First-principles data

amorphous InGaZnO4, O atom (bonded to 1 In, 1 Ga and 2 Zn; 3.37 Å from the defect) at an O vacancy (charge 0; the missing O was bonded to 1 In, 1 Ga and 1 Zn; nearest metals In at 1.4 Å, Ga at 1.6 Å, Zn at 2.3 Å, Zn at 2.8 Å and Zn at 3.0 Å); r²SCAN (remark: not checked against measurements; a learned potential made the glass; with the core hole its sign may differ); initial-state O 1s binding-energy shift (relative to its element's mean in the defect-free film): 0.41 eV; initial-state O 1s binding-energy shift (relative to the same atom without the defect): 0.15 eV